Calculated properties

crystal & space group & system & method & remark & result \\
\hline
MoSeTe & - & sheet & DFT-PBE & - & work function 4.57 eV \\
HfZrPtAl & F-43m, #216 & - & PET-OMat-S (machine-learned potential) & - & bulk modulus 118 GPa \\
SiSn & P6_3mc, #186 & - & DFT-PBEsol & doubtful: the gap is so narrow that the bands may be crossed or inverted & calculated smallest direct gap 0.116 eV \\
Sb2Te3 & - & sheet, +3% biaxial strain in its plane & DFT-r2SCAN & - & electron affinity 4.62 eV \\
SbGaSe2Te & Cm, #8 & (100) plane strained biaxially by +1% & PBE+D3(BJ) & - & longest distance from Sb to its first shell of neighbours 3.075 Å; strain normal to the (100) plane -1.240 % \\
cubic perovskite RbPbI3 & - & - & DFT-PBE & without LO-TO splitting & highest zone-center phonon 61 cm-1 \\
TaW2ZrS8 & Pmm2, #25 & - & rev-vdW-DF2 & - & density of states within about 0.4 eV of the Fermi level 0.458 states/eV per atom \\
Sn4Hf3GeN8 & Pm, #6 & - & DFT (LDA) & - & electron effective mass 0.45 m_e \\